{"compound": "Co3Ni2Si10", "space_group": "P-1", "system": "Fe substituting for Ni, 1 in 4", "method": "PBE", "D(E) averaged from about 0.4 eV below to about 0.4 eV above E_F [states/eV per atom]": 0.282}
{"compound": "W5MoN6", "space_group": "Pmm2", "system": "neutral N vacancy (site 3 of 4), 24-atom cell", "method": "revPBE", "D(E) averaged from about 0.4 eV below to about 0.4 eV above E_F [states/eV per atom]": 0.459}
{"compound": "Zn3SSe2", "space_group": "Cmc21, no. 36", "method": "PBEsol", "mean atomic volume [Å3/atom]": 21.3}
{"compound": "KNaNiF6", "space_group": "F-43m", "method": "PBE+U", "remark": "doubtful", "reciprocal of the direction-averaged inverse hole effective mass [m_0]": 4.291}